Simulation summary

* Nb1 O4 Rb4 (I-4): r2SCAN+rVV10 nearest neighbours (Nb–O) 1.86 Å, nearest neighbours (Rb–O) 2.78 Å